Simulation summary

GGA-PBE gives ordered Sc₀.₅In₀.₅N (space group C2/m, #12) (+1.12% shear strain between [100] and [010]) a computed band gap of 1.28 eV. LDA (VWN) predicts that WSiC₂ (space group P3m1, #156) (+1.5% biaxial strain in the (0001) plane) has a computed band gap of 0.00 eV.